We ran hybrid DFT (HSE06) on Be$_{3}$Hg$_{3}$SeTe$_{5}$ [P3m1] (+2% strain applied along the [0001] axis) and found that its calculated minimum direct energy gap is 0.219 eV.
When Sc$_{4}$In$_{3}$N$_{7}$ [I4/mmm] (19% unlike-species pairs, I4/mmm ordering) is calculated with TPSS, the calculated minimum direct energy gap is 0.287 eV.
When Mg$_{2}$GeO$_{4}$ [I$\bar{4}$2d] is calculated with DFT (PBEsol), the calculated minimum direct energy gap is 3.281 eV. Experiment gives Mg2GeO4 (spinel, Fd-3m) an optical gap of 5.1 eV (film, spectroscopic ellipsometry).
When Ge$_{2}$SnSiO$_{8}$ [Pmmm] (-1% strain applied along the [001] axis) is calculated with GW (G₀W₀@PBEsol), the calculated minimum direct energy gap is 3.868 eV.